orthorhombic CaLaNi2 [Amm2] / r2SCAN / net magnetization 0.00 μB/atom
CsCu2P [I41/amd] / r²SCAN+rVV10 / net magnetization 0.00 μB/atom
tetragonal Ag4ZrSe4 [I-42m] / r2SCAN / net magnetization 0.00 μB/atom
monoclinic PdSO3 (palladium(II) sulfite) [P2_1/m] / vdW-DF3-opt2 / net magnetization 0.00 μB/atom
Pb2Bi2Po2S3 [P-3m1] / r²SCAN+rVV10 / net magnetization 0.00 μB/atom
monoclinic Na5SiP3 [P2_1/c] / r2SCAN / net magnetization 0.00 μB/atom
orthorhombic Na2BeSe2 [Ibam] / r2SCAN / net magnetization 0.00 μB/atom
tetragonal Sr4Zn [I4/mmm] / r2SCAN / net magnetization 0.00 μB/atom